{"compound": "melt-quenched amorphous InGaZnO₄ (quench rate 270 K/ps)", "system": "O atom (bonded to 2 In and 1 Zn; 3.70 Å from the defect) at interstitial H (charge +1; as a hydroxyl; nearest metals Ga at 2.5 Å, Zn at 2.5 Å, Ga at 2.7 Å, Ga at 3.4 Å and In at 3.4 Å)", "method": "r2SCAN", "remark": "not checked against measurements; a learned potential made the glass; without the cell's charged background, about 0.2 eV higher per unit of positive charge; with the core hole its sign may differ", "initial-state O 1s core-level shift (CLS) from the mean O binding energy in the defect-free film [eV]": -0.37, "initial-state O 1s core-level binding energy shift relative to the same atom in the defect-free structure [eV]": 0.03}